| compound | symmetry | functional | result |
|---|---|---|---|
| tetragonal SnGa3 | I4/mmm, No. 139 | r2SCAN meta-GGA | permittivity at 633 nm (ε1) -52; permittivity at 633 nm (ε2) 33 |
| monoclinic UGa2SrCl8 | P2/m, No. 10 | r2SCAN+rVV10 | net magnetic moment 0.17 μB per atom |